Q: What does r2SCAN, with independent particles give for C15 TiCo2 (space group Fd-3m)?
A: The imaginary refractive index k of the film at 193 nm is 2.10, the film refractive index at 193 nm is 0.93 and the thickness for OD 3 at 193 nm is 54 nm.

Task: estimate the r2SCAN, with independent particles result for Sc6Mg2N (space group Fm-3m).
Answer: imaginary refractive index k of the film at 193 nm 1.81, film refractive index at 193 nm 1.22 and thickness for OD 3 at 193 nm 61 nm

Q: What does r2SCAN+U with the gap of HSE06, with independent particles give for Sr2GaNbO6 (space group I4/m)?
A: The imaginary refractive index k of the film at 193 nm is 1.23 and the film refractive index at 193 nm is 2.16.

Q: What does r2SCAN, with independent particles give for Fe6CoGe (space group R-3m)?
A: The imaginary refractive index k of the film at 193 nm is 1.65, the film refractive index at 193 nm is 1.61 and the thickness for OD 3 at 193 nm is 66 nm.